DFT results

With SevenNet-l3i5 (machine-learned potential), we obtain for NaAu3ZrTe4 [Ima2] a highest zone-centre vibration of the computed cell of 198.2 cm⁻¹ and an energy relative to the P-43m order of 78.82 meV/atom. Calculations on ReNiSn [#215] with PET-OMat-S (machine-learned potential) yield a highest zone-centre vibration of the computed cell of 255.1 cm⁻¹ and an energy relative to the F-43m order of -60.85 meV/atom. With SevenNet-l3i5 (machine-learned potential), we obtain for Ag2SbGaSe4 [#39] a highest zone-centre vibration of the computed cell of 249.0 cm⁻¹ and an energy relative to the I-4 order of 20.36 meV/atom. With SevenNet-0 (machine-learned potential), we obtain for ZrNbCu2Sn4 [#35] (Cmm2 configuration) a highest zone-centre vibration of the computed cell of 190.6 cm⁻¹ and an energy relative to the P4mm order of 4.955 meV/atom. With SevenNet-l3i5 (machine-learned potential), we obtain for Hf2TiVO8 [#47] a highest zone-centre vibration of the computed cell of 804.7 cm⁻¹ and an energy relative to the Imm2 order of 13.91 meV/atom. Calculations on Ti3MoCo2Si2Ge [#44] with MACE-MPA-0 (machine-learned potential) yield a highest zone-centre vibration of the computed cell of 433.8 cm⁻¹ and an energy relative to the Pm order of 0.034 meV/atom. Calculations on CuZnP2O7 [#12] with SevenNet-l3i5 (machine-learned potential) (remark: not the ground state) yield a highest zone-centre vibration of the computed cell of 1103 cm⁻¹ and an energy relative to the C2 order of 0.259 meV/atom. With MACE-MPA-0 (machine-learned potential), we obtain for Hf4CO [#47] a highest zone-centre vibration of the computed cell of 516.1 cm⁻¹ and an energy relative to the I41md order of 3.563 meV/atom. Calculations on manganese monoxide [#166] (-3.6% biaxial (0001) strain at constant perpendicular cell length) with MACE-MPA-0 (machine-learned potential) yield a highest zone-centre vibration of the computed cell of 479.5 cm⁻¹. With SevenNet-0+D3(BJ) (machine-learned potential), we obtain for Sr2CaNP [Imma] a highest zone-centre vibration of the computed cell of 417.0 cm⁻¹. With PET-OMat-S (machine-learned potential), we obtain for Au3TaSe4 [#44] (remark: doubtful: it relaxed to a cell whose proportions differ from the given one's by over 8%) a highest zone-centre vibration of the computed cell of 284.3 cm⁻¹ and an energy relative to the P-43m order of 92.72 meV/atom. Calculations on ordered AlAs0.75Sb0.25 [#24] with GFN1-xTB (tight binding) yield a highest zone-centre vibration of the computed cell of 403.7 cm⁻¹ and an energy relative to the P-4m2 order of -6.951 meV/atom. Calculations on ThRhAs [#215] with SevenNet-l3i5 (machine-learned potential) yield a highest zone-centre vibration of the computed cell of 158.9 cm⁻¹ and an energy relative to the F-43m order of 555.8 meV/atom.